{"formula": "C (carbon)", "sg": "Fd-3m", "case": "beryllium–vacancy pair (V_C–Be_C), charge +1, spin 1/2, about Cs symmetry, nucleus: Be with 6 C at 1.95 to 2.07 Å, part of the defect, 2.03 Å from the atom with the most spin", "xc": "PBEsol on HSE06 geometries", "remark": "may not be the lowest state of this charge", "⁹Be isotropic hyperfine interaction constant a [MHz]": 1.09, "axial component b of the beryllium-9 hyperfine tensor (A∥ = A_iso + 2b) [MHz]": -2.62, "⁹Be quadrupole coupling constant [MHz]": 1.02, "N↑ − N↓ in the atom's Voronoi cell [electrons]": 0.123}
{"formula": "4H-silicon carbide", "case": "beryllium atom occupying a silicon lattice site, 4H polytype, charge 0, spin 1, on the hexagonal site of Si, about Cs symmetry, nucleus: Be with 3 C at 1.77 to 2.06 Å, part of the defect, 2.06 Å from the atom with the most spin", "xc": "HSE06 hybrid DFT", "⁹Be isotropic hyperfine interaction constant a [MHz]": 4.89, "axial component b of the beryllium-9 hyperfine tensor (A∥ = A_iso + 2b) [MHz]": 0.87, "⁹Be quadrupole coupling constant [MHz]": -1.39, "electric field gradient asymmetry parameter": 0.43, "N↑ − N↓ in the atom's Voronoi cell [electrons]": 0.129, "s-orbital spin population in the atom's PAW sphere [electrons]": -0.006}